Simulation summary

hafnium nitride Hf<sub>4</sub>N<sub>3</sub> (R-3m, No. 166), biaxially strained by -1.5% in the (0001) plane; DFT-r2SCAN; theoretical band gap E<sub>g</sub> 0.00 eV